{"formula": "Ni4Zn2AlGe", "sg": "Pmmm", "xc": "r2SCAN", "heat of formation [eV/atom]": -0.33}
{"formula": "ordered W0.5Mo0.5O3", "sg": "No. 62", "xc": "HSE06", "heat of formation [eV/atom]": -1.97}
{"formula": "WSi2", "sg": "C2/m", "xc": "r2SCAN", "heat of formation [eV/atom]": -0.20, "measured": "WSi2 (I4/mmm): formation enthalpy -91.8 kJ/mol"}
{"formula": "TiTaS4", "sg": "No. 15", "xc": "rev-vdW-DF2", "heat of formation [eV/atom]": -1.24}
{"formula": "LaSiCN", "sg": "No. 24", "xc": "HSE06", "heat of formation [eV/atom]": -0.61}
{"formula": "Mn2C", "sg": "Pbcn", "xc": "r2SCAN", "heat of formation [eV/atom]": -0.05}
{"formula": "HgTe", "sg": "No. 58", "xc": "r2SCAN+rVV10", "heat of formation [eV/atom]": -0.15, "measured": "HgTe (F-43m): formation enthalpy -33.9 kJ/mol (298 K)"}
{"formula": "Hf2W3Al", "sg": "No. 194", "xc": "r2SCAN", "heat of formation [eV/atom]": -0.18}
{"formula": "Ir2Cu2Au2Be2Al", "sg": "I4/mmm", "xc": "r2SCAN", "heat of formation [eV/atom]": -0.43}
{"formula": "Sn2Ge7Si2", "sg": "No. 138", "xc": "HSEsol", "heat of formation [eV/atom]": 0.05}
{"formula": "Mg2Cu3Be", "sg": "P63/mmc", "xc": "PBEsol", "heat of formation [eV/atom]": -0.12}
{"formula": "Tl2Hf4N3", "sg": "No. 166", "xc": "r2SCAN", "heat of formation [eV/atom]": -1.24}
{"formula": "CsTi2Ru4As2", "sg": "No. 139", "xc": "r2SCAN", "heat of formation [eV/atom]": -0.51}
{"formula": "AgCu2TaTe2S2", "sg": "No. 35", "xc": "r2SCAN", "heat of formation [eV/atom]": -0.50}
{"formula": "LiSr7Cu16O24", "sg": "No. 25", "xc": "r2SCAN+U", "heat of formation [eV/atom]": -1.50}
{"formula": "Ru3IrB4", "sg": "No. 187", "xc": "r2SCAN", "heat of formation [eV/atom]": -0.34}
{"formula": "Hf6NTe2", "sg": "No. 18", "case": "NM calculation", "xc": "r2SCAN", "heat of formation [eV/atom]": -0.83}
{"formula": "Sb2SeBr4", "sg": "No. 1", "xc": "r2SCAN+rVV10", "heat of formation [eV/atom]": -0.57}
{"formula": "Li2CdGeO4", "sg": "No. 7", "xc": "r2SCAN", "heat of formation [eV/atom]": -1.92}
{"formula": "Tb6Ni14B4C", "sg": "No. 38", "case": "NM calculation", "xc": "r2SCAN", "heat of formation [eV/atom]": -0.41}
{"formula": "RhSiSe", "sg": "No. 14", "xc": "r2SCAN", "heat of formation [eV/atom]": -0.66}
{"formula": "wurtzite CdTe", "sg": "P63mc", "xc": "r2SCAN+rVV10", "heat of formation [eV/atom]": -0.51, "measured": "CdTe (zincblende, F-43m): formation enthalpy -0.479 eV/atom"}
{"formula": "Na2LiNbSi4O12", "sg": "P21", "xc": "r2SCAN", "heat of formation [eV/atom]": -2.82}
{"formula": "MgTiN2", "sg": "P63/mmc", "xc": "r2SCAN+rVV10", "heat of formation [eV/atom]": -1.43}